{"formula": "Mn at the Σ3 (111)[1-10] symmetric tilt grain boundary (coherent twin) in fcc Ir", "case": "substituting for Ir, 3.12 solute atoms per nm²", "xc": "PBEsol + Landauer transport", "remark": "the same calculation in r2SCAN missed its lab check on pure metals' clean boundaries; what a magnetic solute adds depends strongly on the functional; may not be converged", "increase in resistance-area product over the clean boundary [fΩ m²]": 0.151, "resistance–area product (RA) [fΩ m²]": 0.248, "R̄ [%]": 32.2, "G/A (Landauer) [×10¹⁵ S/m²]": 1.298}
{"formula": "Ni at the Σ3(112)[1-10] symmetric tilt GB in fcc Rh", "case": "substituted for Rh, areal solute concentration 2.83 atoms/nm²", "xc": "r2SCAN + Landauer transport", "remark": "this method missed its lab check on pure metals' clean boundaries; the functionals differ widely on the added resistance; what a magnetic solute adds depends strongly on the functional; the functionals differ on the solute's moment; may not be converged", "increase in resistance-area product over the clean boundary [fΩ m²]": 0.052, "resistance–area product (RA) [fΩ m²]": 0.419, "R̄ [%]": 49.2, "G/A (Landauer) [×10¹⁵ S/m²]": 1.174}